Simulation summary

crystal & space group & system & functional & remark & result \\
\hline
ZrInSn & Cmcm, No. 63 & - & r2SCAN+SOC & - & density of states within about 0.2 eV of the Fermi level 0.479 states/eV per atom \\
Sc₄TiN₅(110) & I4/mmm, No. 139 & 8.8 Å thick film & r2SCAN & - & density of states within about 0.2 eV of the Fermi level 0.149 states/eV per atom \\
W₅Mo(110) & P4/mmm, No. 123 & 8.9 Å thick film & r2SCAN & doubtful & density of states within about 0.2 eV of the Fermi level 0.781 states/eV per atom \\
Ag₄Sn(110) & I4/m, No. 87 & 9.2 Å thick film & PBEsol & - & density of states within about 0.2 eV of the Fermi level 0.304 states/eV per atom \\
MnFe₆Al₅ & - & (010) surface slab, roughly 12 Å in thickness, a {110} face of the cubic parent, outermost aluminum substituted with tin & PBEsol & - & density of states within about 0.2 eV of the Fermi level 0.977 states/eV per atom; spin polarisation near the Fermi level -21.09 %; largest spin moment on one atom 1.806 μB \\
AuCuIn(110) & I4mm, No. 107 & 9.6 Å thick film & optB88-vdW & doubtful & density of states within about 0.2 eV of the Fermi level 0.335 states/eV per atom \\
Zr₅Ag(101) & P4/mmm, No. 123 & 12.2 Å thick film & v2-sregTM & - & density of states within about 0.2 eV of the Fermi level 1.155 states/eV per atom \\
Nb₂O₂F₃(001) & C2/c, No. 15 & 8.1 Å thick film & SOGGA & - & density of states within about 0.2 eV of the Fermi level 0.395 states/eV per atom \\
NbAuAl & P6₃/mmc, No. 194 & - & r2SCAN & - & density of states within about 0.2 eV of the Fermi level 0.611 states/eV per atom \\
AgSn₅(100) & Cmmm, No. 65 & 10.0 Å thick film & GAM & doubtful & density of states within about 0.2 eV of the Fermi level 0.409 states/eV per atom \\
Ru₃PtGeSi₃(110) & P4mm, No. 99 & 10.6 Å thick film & PBEsol & doubtful & density of states within about 0.2 eV of the Fermi level 0.327 states/eV per atom \\
La6ZnIn & I4/mmm & (100) surface, 5.3 Å film & HSE06 & - & density of states within about 0.2 eV of the Fermi level 1.083 states/eV per atom \\
ErAu₄ & I4/m, No. 87 & - & r2SCAN & - & density of states within about 0.2 eV of the Fermi level 1.014 states/eV per atom; spin polarisation near the Fermi level -72.36 %; largest spin moment on one atom 2.830 μB \\
NbV₅(101̄0) & P3̄m1, No. 164 & 7.4 Å thick film & PBEsol & - & density of states within about 0.2 eV of the Fermi level 1.581 states/eV per atom \\
PtPdCu2 & Fm-3m & - & HSE06 & - & density of states within about 0.2 eV of the Fermi level 0.477 states/eV per atom; mean Fermi velocity 3.070 10⁵ m/s \\
TiPdNiAu(100) & I4̄m2, No. 119 & 5.8 Å thick film & optB86b-vdW & - & density of states within about 0.2 eV of the Fermi level 0.969 states/eV per atom \\